Experiment gives unstrained ZnTe (zincblende, F-43m) a hole mass of 0.65 m_e (300 K). According to RPBE, cubic zinc telluride ((110) biaxial strain, ε∥ = -1.5%, ε⊥ = 0) has a hole effective mass mh* harmonically averaged over directions of 0.216 m₀.
According to WC, NaCl-type strontium monotelluride (+0.8% (001) biaxial strain) has a hole effective mass mh* harmonically averaged over directions of 0.332 m₀, a ΔE vs. the undeformed cell of 1.098 meV atom⁻¹ and an average in-plane normal stress (+ tensile, − compressive) of 0.740 GPa.
According to DFT-PBE, YInScN₃ [#156] (remark: doubtful) has a hole effective mass mh* harmonically averaged over directions of 0.425 m₀.
According to DFT-PBE, AlBN₂ [#115] (-2% (110) biaxial strain) has a hole effective mass mh* harmonically averaged over directions of 0.713 m₀.
According to DFT-PBE, BaAlGeH [P3m1] (remark: doubtful) has a hole effective mass mh* harmonically averaged over directions of 0.613 m₀.
In experiments on ZnS (F-43m), the hole mass is 0.59 m_e (zincblende, 300 K). At the PW91 level, sphalerite (zinc monosulfide) shows a hole effective mass mh* harmonically averaged over directions of 0.363 m₀.
At the DFT-PBEsol level, GaSrSiH [#156] (+1% (0001) biaxial strain) (remark: doubtful: the gap is so narrow that the bands may be inverted) shows a hole effective mass mh* harmonically averaged over directions of 0.538 m₀.
At the DFT-PBE level, Li₃NaBr₄ [#221] (remark: doubtful) shows a hole effective mass mh* harmonically averaged over directions of 0.941 m₀.
According to DFT-PBEsol, InScN2 [R3m] has a hole effective mass mh* harmonically averaged over directions of 0.930 m₀, a VRH shear modulus G of 45.89 GPa, an isotropic Young's modulus in the Voigt–Reuss–Hill (VRH) scheme of 124.3 GPa, an elastic stiffness constant C11 of 230.7 GPa and an elastic stiffness constant C12 of 114.2 GPa.
At the SCAN level, ZnPbS₂ [#115] (fixed CdZnS₂ cell) shows a hole effective mass mh* harmonically averaged over directions of 0.419 m₀.
According to DFT-PBE, cubic dirubidium sulfide (+1.6% (001) biaxial strain) (remark: doubtful) has a hole effective mass mh* harmonically averaged over directions of 2.801 m₀.
According to PBEsol+D3(BJ), AlBPSb [P3m1] (at 3 GPa) has a hole effective mass mh* harmonically averaged over directions of 0.287 m₀.
According to DFT-r2SCAN, tetragonal lead(II) titanate (+1% (001) biaxial strain) has a hole effective mass mh* harmonically averaged over directions of 0.511 m₀, a ΔE vs. the undeformed cell of 0.981 meV atom⁻¹ and an average in-plane normal stress (+ tensile, − compressive) of 1.026 GPa.
At the DFT (LDA) level, ZnHgBeTe₃ [#156] shows a hole effective mass mh* harmonically averaged over directions of 0.134 m₀.
As measured, unstrained CuCl (F-43m) has a hole mass of 1.8 m_e (single crystal). At the DFT (LDA) level, copper monochloride [#216] (fixed CuBr cell) shows a hole effective mass mh* harmonically averaged over directions of 0.576 m₀.
In experiments on SiC (F-43m), the hole mass is 0.45 m_e (3C). At the vdW-DF-cx level, 3C-carborundum shows a hole effective mass mh* harmonically averaged over directions of 0.495 m₀.
According to DFT-PBEsol, villiaumite (sodium fluoride) (at p = 4.5 GPa) has a hole effective mass mh* harmonically averaged over directions of 2.213 m₀.
According to PBEsol+D3(BJ), Li3Sb [Fm-3m] (-1.6% biaxial strain in the (001) plane) has a hole effective mass mh* harmonically averaged over directions of 0.258 m₀, a ΔE vs. the undeformed cell of 1.613 meV atom⁻¹ and an average in-plane normal stress (+ tensile, − compressive) of -0.991 GPa.
In experiments on ZnO (wurtzite, P63mc) at ambient pressure, the hole mass is 0.59 m_e (single value). According to revPBE+D3(BJ), B3 zinc monoxide (at p = 12 GPa) has a hole effective mass mh* harmonically averaged over directions of 0.452 m₀.
According to PBEsol+D3, beta-cristobalite-type germanium(IV) oxide [#122] (remark: doubtful) has a hole effective mass mh* harmonically averaged over directions of 6.748 m₀.
At the PW91 level, AlScN₂ [#166] shows a hole effective mass mh* harmonically averaged over directions of 0.484 m₀.
At the DFT-PBEsol level, In₂ScAlN₄ [#119] shows a hole effective mass mh* harmonically averaged over directions of 0.817 m₀.
According to WC, ScAlAs2 [P3m1] (remark: doubtful) has a hole effective mass mh* harmonically averaged over directions of 2.015 m₀.
At the PBE+rVV10L level, AlBNAs [#160] (remark: doubtful: the gap is so narrow that the bands may be inverted) shows a hole effective mass mh* harmonically averaged over directions of 0.306 m₀.